formula & symmetry & case & functional & result & experiment \\
\hline
BaGaGeH & No. 8 & neutral Ba vacancy (VBa), under +4.5% of biaxial strain in the (11-20) plane, 32-atom cell & DFT-PBE & mean outward shift of the defect site's first shell of neighbours -0.067 Å; largest shift of a host atom 0.143 Å & - \\
hexagonal tungsten disilicide & - & (0001) surface, 11.0 Å film & DFT (r2SCAN) & work function 4.23 eV & WSi2 (I4/mmm): work function = 4.7 eV (approximate mid-value of reported values) \\